## amorphous SiO2 with 4.1 OH/nm², reaction O-H* + Ru(tmm)(CO)3 → O-Ru(CO)3(tmm·H)* (Ru(tmm)(CO)3 = tricarbonyl(trimethylenemethane)ruthenium) at a full inhibitor layer of butylphosphonic acid (bound by BuPO3H2 + OH* → PC4H10O3* + H2O; 3.4 per nm²), less one molecule per cell,, 1.45 nm² surface unit cell
r2SCAN+rVV10 results
remark: not checked against measurements; one patch of a glass that a learned potential made; the slab has a lower form
transition-state energy (relative to the separated reactants): 1.06 eV
activation barrier (from the adsorbed state): 1.76 eV
shift of the transition-state energy by the inhibitor (inhibited less uninhibited surface, each at its best site): 0.89 eV
reaction energy (from the separated reactants to the adsorbed products): 0.03 eV

## amorphous In-Ga-Zn oxide (In:Ga:Zn = 3:2:1), O atom (bonded to 3 In at 2.03 to 2.12 Å), defect-free, quenched sample 1
HSE06 on r2SCAN geometries results
remark: such values missed their lab check; a learned potential made the glass; the sign means little, as η is near 1
quadrupole coupling C_Q of ¹⁷O: 5.22 MHz

## isolated neutral Ne–Pt atom pair, lowest state found, E(AB) − E(A) − E(B)
scalar-relativistic PBE0 results
remark: not checked against measurements; lacks spin-orbit coupling, which matters here
interaction energy (1.5 Å apart): 7.543 eV
interaction energy (1.6 Å apart): 4.752 eV
interaction energy (1.8 Å apart): 2.129 eV
interaction energy (2 Å apart): 1.143 eV
interaction energy (2.2 Å apart): 0.524 eV
interaction energy (2.4 Å apart): 0.248 eV

## InP(110) surface carrying 16.3 adsorbed hydrogen atoms per nm², with no adsorbates beforehand, reaction 1/2 H2(g) → H(surface), surface unit cell of 1.47 nm²
rev-vdW-DF2//r2SCAN+rVV10 results
remark: r2SCAN+rVV10 missed its lab check on metals; a rebuilt layer, which a real surface needn't reach
mean reaction energy (from zero up to this coverage): 0.03 eV
mean reaction energy (from 12.2 per nm² up to this coverage): 0.10 eV

## C (Fd-3m), interstitial Al
DFT-r2SCAN results
remark: the spin is unsure; a lower state may be missing
unpaired electrons (charge +3): 0.0
unpaired electrons (charge +2): 1
unpaired electrons (charge +1): 0.0
unpaired electrons (charge 0): 1
unpaired electrons (charge -1): 0.0
unpaired electrons (charge -2): 1

## V_O near the a-HfO2/a-InGaZnO4 interface, 0.5 Å into the amorphous InGaZnO4 from interface 2, total charge +1, reaction: H in the O vacancy → the vacancy + H on a nearby anion
DFT-HSE06 results
remark: one path at one site in one model; not checked against measurements
forward barrier: 1.50 eV

## reaction MoOCl3(g) + 3/2 H2(g) → Mo(s) + 1/2 O2(g) + 3 HCl(g)
ωB97M-V with measured sublimation enthalpies results
remark: this method missed its lab check
reaction enthalpy at 298 K: 1.56 eV

## MgIr3Si7 (R-3c), r²SCAN geometry
r2SCAN + spin-orbit coupling + Boltzmann transport with a constant mean free path results
remark: the same calculation in r2SCAN missed its lab check
apparent carrier density from the size of the mean Hall coefficient at 295 K: 0.857 ×10²² cm⁻³
Hall mobility at 295 K per nm of mean free path: 2.57 cm²/(V s)

## 2H-aluminum nitride, boron-for-aluminum substitution paired with a vacancy on the nitrogen sublattice (B_Al–V_N), global-minimum configuration found for each charge state
DD-r2SCAN results
remark: not checked against measurements
lowest principal value of the elastic dipole (positive if it expands the crystal) (charge 0): -17.2 eV
middle principal value of the elastic dipole (positive if it expands the crystal) (charge 0): -16.4 eV
highest principal value of the elastic dipole (positive if it expands the crystal) (charge 0): -0.6 eV

## Si0.5Ge0.5(100) with OH and H coadsorbed at the Si and Ge sites, respectively, of every dimer, on alternate sides of the row, In atom (in C2H6In; bonded to 2 C, and to O and Ge of the surface) of reacted InMe3 (split into C2H6In (on Ge and O) and CH3 (on Si)), at a coverage of 0.82/nm²
PBEsol ΔSCF on r2SCAN+rVV10 geometries results
remark: its lab check passed, but had no case like this; one random arrangement of the alloy; its calibration, in a metal, may not carry over; other products may be lower
core-level In 3d5/2 binding energy (from the vacuum level of the adsorbate-free surface, calibrated to one measured line): 448.75 eV

## substitutional In on an Al site near the amorphous Al2O3/amorphous InGaZnO4 interface, 4-coordinated site (all O) in amorphous Al2O3, 1.4 Å away from interface 1
DFT-r2SCAN results
remark: one site in one model; shallow levels aren't counted
stable charge across the gap of amorphous InGaZnO4: 0.00 e

## reaction NH3* → NH2* + H* on Ru(0001) precovered with 2.0 tmm per nm², 1.02 nm² cell, tmm: trimethylenemethane
optB88-vdW//rev-vdW-DF2 results
remark: the same calculation in rev-vdW-DF2 missed its lab check on clean surfaces' barriers; any barrier to entering the layer is left out
energy of the transition state relative to the gas-phase reactant: 0.27 eV

## the gas-phase reaction Ba(NMe2)2 → Ba(NMe2) + NMe2
ωB97M-V//PBE0-D3(BJ) results
remark: not checked against measurements
bond dissociation enthalpy at 298 K: 263.6 kJ/mol
Gibbs energy of reaction at 298 K and 1 bar: 213 kJ/mol
Gibbs energy of reaction at 500 K and 1 bar: 176 kJ/mol
Gibbs energy of reaction at 700 K and 1 bar: 140 kJ/mol

## gaseous SiH(NSi2H6), name: (disilylamido)hydridosilicon
CCSD(T)//ωB97X-D3(BJ) results
remark: not checked against measurements
vertical ionization energy: 8.79 eV
adiabatic ionization energy: 8.17 eV
vertical electron affinity: 0.48 eV
adiabatic electron affinity: 0.80 eV
anion vertical detachment energy: 1.06 eV

## Si(100)-(2×1):H with H–Si–Si–H dimers, C atom (in CO; bonded to O, and to 2 Si of the surface) of reacted CO (inserted into a surface Si-Si bond), at a coverage of 0.85/nm²
r2SCAN on r2SCAN+rVV10 geometries results
remark: other products may be lower
Bader charge of C (ground state): -0.15 e

## low-density non-crystalline InGaZnO4 (mass density 5.24 g/cm³), Ga atom (with a share of the trapped electrons; neighbours O at 1.88, 1.91 and 1.93 Å; nearest metal Ga at 2.67 Å; 1.6 Å from the defect) at an O vacancy (charge 0; the missing O was bonded to 2 Ga and 1 Zn; nearest metals Ga at 1.6 Å, Ga at 1.7 Å, Zn at 2.6 Å, Ga at 3.3 Å and Zn at 3.5 Å)
DFT-r2SCAN results
remark: such values missed their lab check; a learned potential made the glass
quadrupole coupling C_Q of ⁷¹Ga: -11.9 MHz
field-gradient asymmetry η: 0.04

## an O vacancy with added S near the interface of amorphous HfO2 on amorphous In2O3, 2.0 Å into the amorphous HfO2 from interface 1
DFT-HSE06 results
remark: one site in one model
net spin moment (charge state 0): 0.00 μB
length of the S atom's shortest bond, to Hf (charge state 0): 2.477 Å
intrinsic atomic orbital (IAO) charge of the S atom (charge state 0): -0.45 e

## amorphous Al2O3 with 7.2 OH/nm², reaction SiMe2(C2H4CF3)(NMe2) → SiMe2(C2H4CF3)* + NMe2* (SiMe2(C2H4CF3)(NMe2) = (dimethylamino)dimethyl(3,3,3-trifluoropropyl)silane), 1.11 nm² surface unit cell
r2SCAN+rVV10 results
remark: crowded by its periodic images; one patch of a glass that a learned potential made; other bonds change too; the slab has a lower form
Si-O distance at the transition state (a bond that the reaction forms): 1.83 Å
N-Al distance at the transition state (a bond that the reaction forms): 1.88 Å
Si-N distance at the transition state (a bond that the reaction breaks): 2.53 Å
lower bound on the transition state's imaginary frequency: 89 cm-1

## clean tungsten (110) surface, reaction Hf(NEtMe)4 → C12H31HfN4* + H* (by C-H scission; Hf(NEtMe)4 = tetrakis(ethylmethylamido)hafnium) at a full inhibitor layer of acetylacetone (enol) (bound by Hacac → C5H7O2* + ½ H2; 2.7 per nm²), 1.48 nm² surface unit cell
r2SCAN+rVV10 results
Bader charge of the reacting W atom at the transition state: 0.16 e
Bader charge of the reacting C atom at the transition state: 0.48 e
Bader charge of the reacting H atom at the transition state: -0.30 e

## Sr-site co-substituted SrTiO3 perovskite (1 La + 1 Na, 8-f.u. cell), minimum-energy configuration among those sampled, fully optimized, C2 symmetry, a ≤ b ≤ c in pseudocubic notation
PBEsol on r2SCAN+rVV10 geometries results
remark: this method missed its lab check
optical permittivity along a: 6.31
optical permittivity along b: 6.31
optical permittivity along c: 6.30

## gas-phase reaction CoCp(cod) → Co(cod) + Cp, cod: 1,5-cyclooctadiene
a collision-limit estimate on ωB97M(2)//PBE0-D3(BJ) results
remark: not checked against measurements; far from the other functionals
log10 of an upper bound on the high-pressure rate constant in s⁻¹ (200 °C): -36.9
log10 of an upper bound on the high-pressure rate constant in s⁻¹ (300 °C): -26.9
log10 of an upper bound on the high-pressure rate constant in s⁻¹ (400 °C): -19.8

## one Ti atom on suspended single-layer 1H-WS2 with two vertically aligned S vacancies, one per face
rev-vdW-DF2 on r2SCAN+rVV10 geometries results
remark: not checked against measurements
barrier to pass through the sheet from where it lands: 4.35 eV

## Ta2Si (ditantalum silicide) (I4/mcm)
RPBE results
remark: not checked against measurements
squared Drude plasma energy (along a): 10.1 eV²
squared Drude plasma energy (along c): 15.2 eV²

## the reaction Al(CH3CH(CH2)CH3)2* + Co(tmeda)Cl2* → Al(CH3CH(CH2)CH3)2Cl* + Co(tmeda)Cl* on Al/Co-terminated CoAl(110), tmeda: tetramethylethylenediamine
harmonic transition-state theory on optB88-vdW//rev-vdW-DF2 results
remark: the same calculation in rev-vdW-DF2 missed its lab check on barriers; close to its periodic image, so may depend on the cell's size; no saddle, as the path falls straight to the products
log10 of the forward rate constant in s⁻¹ (200 °C, per site at unit coverages): 13.0
log10 of the forward rate constant in s⁻¹ (300 °C, per site at unit coverages): 13.1
log10 of the forward rate constant in s⁻¹ (400 °C, per site at unit coverages): 13.1
log10 of the backward rate constant in s⁻¹ (300 °C, per site at unit coverages): 7.7